Q: What does RPBE ΔSCF on r²SCAN+rVV10 geometries give for a surface Ti atom (bonded to 8 Si, and to Cl of the adsorbate; level with the adsorbate-free surface's top heavy atom; one of 3 alike) beside reacted SiMeCl3 (split into CH3Cl2Si (on Si and Ti) and Cl (on Ti)) on clean (001) face of TiSi2 in the C54 structure (surface concentration Γ = 0.64 nm⁻²) (remark: its lab check passed, but had no case like this; the thin slab distorts; the surface is metastable, as it has a lower form; other products may be lower)?
A: The ΔE_B(Ti 2p3/2) relative to the substrate line is 0.54 eV.

Q: What does r²SCAN on HSE06 geometries give for C on Al's site next to Ga on Al's site in α-Al2O3 (space group R-3c) (charge +3, spin 1, about C1 symmetry, nucleus: C with 3 O at 1.29 to 1.30 Å, part of the defect, 2.85 Å from the atom with the most spin)?
A: The Voronoi atomic spin population ρ is 0.001 electrons.

Task: estimate the DFT (r2SCAN) result for the complex formed by titanium replacing hafnium and nitrogen replacing oxygen in orthorhombic hafnia (HfO2) (space group Pca21) (charge +1, at a 3-fold site of O, C1 symmetry, local vibrational mode: the only one, mainly a stretch of O-N) (remark: its lab check passed, but had no case like this; may lie within the host's longitudinal optical band).
Answer: harmonic ¹⁴N → ¹⁵N isotope shift for the defect N atom -13.3 cm-1 and ¹⁶O → ¹⁸O isotope shift of the harmonic frequency for an O atom 1.51 Å from the defect N atom -15.1 cm-1

Q: What does r²SCAN-D4//ωB97X-D3(BJ) give for the gas-phase dissociative electron attachment e⁻ + NbF5(OMe2) → NbF4(OMe2) + F⁻ (remark: not checked against measurements)?
A: The thermochemical reaction threshold ΔE(0 K) is 2.39 eV.